First-principles data

LAK gives Mg2P2Zn (No. 156) a net spin moment of 0.0 μB/atom.
r²SCAN gives Bi2MnY6 (No. 189) a net spin moment of 0.1 μB/atom.
r²SCAN predicts that FeCrO3 (R-3) has a net spin moment of 0.4 μB/atom.
r²SCAN predicts that TaMoB2 (Amm2) has a net spin moment of 0.0 μB/atom.
r²SCAN predicts that CaSb2Zn2 (No. 164) has a net spin moment of 0.0 μB/atom.
r²SCAN predicts that CoFe (No. 227) has a net spin moment of 2.3 μB/atom. Experimentally, CoFe (phase not stated) has a saturation moment per atom of 2.4 μB (293 K).
r²SCAN gives Co3O6Sr (No. 12) (remark: the magnetic order is undecided) a net spin moment of 0.1 μB/atom.
r²SCAN predicts that HfN2Ti (No. 123) has a net spin moment of 0.0 μB/atom.
r²SCAN predicts that MgPd2Sn2 (P-3m1) has a net spin moment of 0.0 μB/atom.
r²SCAN predicts that Al2O5Sn (No. 63) has a net spin moment of 0.0 μB/atom.
r2SCAN+rVV10 predicts that Tb5ThAs6 (C2/m) (remark: 4f moments left out) has a net spin moment of 0.0 μB/atom.
r²SCAN gives Al4Co2Fe (No. 139) a net spin moment of 0.0 μB/atom.
HSE06 predicts that Ag2B2TeSe3 (C2) has a net spin moment of 0.0 μB/atom.
r²SCAN gives Ba2ZnAs2 (Ibam) a net spin moment of 0.0 μB/atom.
GGA-PBEsol predicts that AlCo3Fe2 (No. 164) has a net spin moment of 1.6 μB/atom.
r²SCAN predicts that Cu2Ga (No. 194) has a net spin moment of 0.0 μB/atom.